RPBE on rescaled PBEsol geometries gives silver as a solute on the (111) face of Co (cobalt) [Fm-3m, cubic] (unreconstructed stepped (332) surface, 11.3 Å wide terraces, close-packed B steps with triangular microfacets, decorated with one Ag adatom every 7.3 Å along the edge) a local magnetic moment on Ag of 0.0 Bohr magnetons.